| Formula | Symmetry | Case | Theory | Remark | Isotropic hyperfine constant a_iso of ¹³⁹La [MHz] | ¹³⁹La dipolar hyperfine term A_dip (A∥ = A_iso + 2A_dip) [MHz] |
|---|---|---|---|---|---|---|
| hexagonal La2O3 | P-3m1 | O self-interstitial neighboring a Ge dopant on a La site, charge +2, spin 1/2, about C1 symmetry, nucleus: La with 8 O at 2.31 to 3.20 Å, 2.58 Å from the atom with the most spin | r²SCAN on HSE06 geometries | the isotropic part lacks core polarization | -9.55 | 1.95 |